Calculated properties

Compound; Symmetry; System; Functional; Remark; (2-/3-) CTL above the VBM [eV]; (2-/3-) CTL below the CBM [eV]
diamond-cubic Ge; Fd-3m; Ga on Ge's site next to a vacancy of Ge, net spin 1 μB at charge -2 and 0 μB at charge -3; DD-r2SCAN; depends on the cell's size; 0.57; 0.14